Computed values

We ran r2SCAN meta-GGA on the 11 non-hydroxyl O atoms (those within 4 Å of the defect) at interstitial H (charge -1; as a hydroxyl; nearest metals Ga at 2.5 Å, Zn at 2.5 Å, Ga at 2.6 Å, Ga at 2.7 Å and Ga at 2.9 Å) in a-GaZnO (Ga:Zn = 5:1) (remark: not checked against measurements; a learned potential made the glass; metals trap two of the electrons; without the cell's charged background, about 0.2 eV higher per unit of positive charge) and found that its average defect-induced change in the initial-state O 1s binding energy of the same atoms is -0.11 eV.

We ran r2SCAN meta-GGA on the 11 O atoms (those within 4 Å of the defect) at an O vacancy (charge +2; the missing O was bonded to 2 Ga and 2 Zn; nearest metals Ga at 2.2 Å, Zn at 2.4 Å, Zn at 2.5 Å, Ga at 2.6 Å and Ga at 3.2 Å) in a-GaZnO (Ga:Zn = 1:1) (remark: not checked against measurements; a learned potential made the glass; without the cell's charged background, about 0.2 eV higher per unit of positive charge) and found that its average defect-induced change in the initial-state O 1s binding energy of the same atoms is 0.34 eV.